Ti₄N in #221; HSE06; calculated bandgap energy: 0.00 eV
SrAg₂Y in #225; HSE06; calculated bandgap energy: 0.00 eV